Simulation summary

When Br atom elimination from AlBr₃(C₂H₄) upon gas-phase electron capture to leave the AlBr₂(C₂H₄)⁻ anion is calculated with ωB97M-V//ωB97X-D3(BJ) (remark: not checked against measurements), the thermochemical threshold energy at 0 K is 1.43 eV. We ran transition-state theory on optB88-vdW//r²SCAN+rVV10 on the reaction Ru(tmm)(CO)3 → C7H5O3Ru* + H* (by C-H scission; Ru(tmm)(CO)3 = tricarbonyl(trimethylenemethane)ruthenium) at a full inhibitor layer of acetic acid (bound by AcOH → C2H3O2* + ½ H2; 7.6 per nm²), less one molecule per cell, on bare Ru(0001) (1.57 nm² cell, gas at 10 Pa) (remark: not checked against measurements; assumes that the H is carried off; with estimated vibrations) and found that its log10 of the net rate per site in s⁻¹, ignoring competing reactions (150 °C) is -21.2, its log10 of the net rate per site in s⁻¹, ignoring competing reactions (250 °C) is -17.4 and its log10 of the net rate per site in s⁻¹, ignoring competing reactions (350 °C) is -14.7. We ran hybrid DFT (HSE06) on Ba on Si's site in beta-Si3N4 (P63/m) (with the pure elements as reservoirs) (remark: not checked against measurements) and found that its formation energy with Fermi level in mid gap is 6.04 eV, its most stable charge with Fermi level in mid gap is -2 e, its formation energy with Fermi level at valence band top (charge -1) is 9.58 eV and its formation energy with Fermi level at valence band top (charge -2) is 11.81 eV. We ran ωB97M-V//ωB97X-D3(BJ) on the gas-phase dissociation Zn(NHtBu) → Zn + NHtBu (remark: not checked against measurements) and found that its bond dissociation energy at 0 K is 0.73 eV. When a single Ir adatom at a B-type step on Ir(111) with Mg in every other edge site is calculated with DFT-PBEsol (remark: the adatom is metastable, as it's lower once it enters or rearranges the surface; the added element's arrangement is assumed), the energy at the step's foot relative to the terrace is -1.086 eV. We ran B2GP-PLYP-D3(BJ)//ωB97X-D3(BJ) on the fragmentation of an isolated SiH₃OO molecule into O₂⁻ and SiH₃ upon electron attachment (parent molecule: silylperoxyl radical) (remark: not checked against measurements) and found that its thermochemical threshold energy at 0 K is 1.64 eV. We ran DFT (r2SCAN) on tellurium-doped 4H-SiC (P6_3mc) containing 1.3×10²¹ cm⁻³ of substitutional Te_Si (2.78% of that sublattice) (periodic array of neutral dopants, site beside 4 C (quasi-cubic), at the undoped r2SCAN lattice, site symmetry m) (remark: not checked against measurements; another form is close in energy, and other methods may prefer it) and found that its mean nearest-neighbor distance of Te is 2.125 Å, its shortest nearest-neighbor distance of Te is 2.090 Å, its longest nearest-neighbor distance of Te is 2.219 Å, its displacement of Te from the lattice site is 0.37 Å, its mean nearest-neighbor distance of the replaced atom in the undoped host is 1.885 Å and its mean linear lattice strain if the cell were freed is 0.494 %. We ran HSE06 (partly with r²SCAN force constants) + T-matrix and Boltzmann transport on arsenic incorporated on the gallium sublattice in α-Ga₂O₃ (R3̄c) (uncharged defects, concentration 1×10^20 cm^-3) (remark: the same calculation in r2SCAN missed its lab check) and found that its mean phonon-defect scattering rate (1.5 THz) is 3.7 ns⁻¹, its mean phonon-defect scattering rate (2 THz) is 26 ns⁻¹, its mean phonon-defect scattering rate (3 THz) is 91 ns⁻¹, its mean phonon-defect scattering rate (4 THz) is 79 ns⁻¹, its mean phonon-defect scattering rate (6 THz) is 43 ns⁻¹ and its mean phonon-defect scattering rate (8 THz) is 67 ns⁻¹. When the copper interstitial in gallium nitride GaN (charge state +1, free-carrier scattering neglected, defect concentration 1 × 10²⁰ cm⁻³) is calculated with r²SCAN + T-matrix and Boltzmann transport (remark: this method missed its lab check on dopants that give free carriers; the defect's scattering is probably a little low), the mean phonon-defect scattering rate from the force-constant change alone (1 THz) is 0.031 ns⁻¹, the mean phonon-defect scattering rate from the force-constant change alone (1.5 THz) is 0.19 ns⁻¹, the mean phonon-defect scattering rate from the force-constant change alone (2 THz) is 0.78 ns⁻¹, the mean phonon-defect scattering rate from the force-constant change alone (3 THz) is 7.2 ns⁻¹, the mean phonon-defect scattering rate from the force-constant change alone (4 THz) is 59 ns⁻¹ and the mean phonon-defect scattering rate from the force-constant change alone (6 THz) is 92 ns⁻¹. When an ordered monolayer of the sulfonic acid C12H26O3S (R-SO3H → RSO3* + ½ H2, R = dodecyl) on bare Cu(100) (4.51 molecules per nm², 2 per cell) is calculated with rev-vdW-DF2 (remark: this kind of calculation missed its lab check; such tilts were far too large), the mean tilt of the tails from the surface normal is 34.5 degrees. When MoO2Cl2 adsorbed on a full inhibitor layer of methanesulfonic acid (bound by MeSO3H → CH3SO3* + ½ H2; 5.9 per nm²), less one molecule per cell, on bare Mo(110) slab (1.54 nm² supercell) is calculated with r²SCAN+rVV10 (remark: not checked against measurements; the reference layer relaxed to a lower form), the molecular adsorption energy (negative if bound) is -1.35 eV. When the bcc Mo(110) / 7.5 Cl atoms per nm² / CsCl-type NiAl(110) junction (stacking from bottom to top, 9:6 coincidence cell, strain ≤ 2.5%, close-packed rows rotated by 16° from one crystal to the next) is calculated with DFT-PBEsol (remark: the same calculation in r2SCAN missed its lab check; an idealized interface), the work of separation (at the weakest cut) is 0.44 J/m².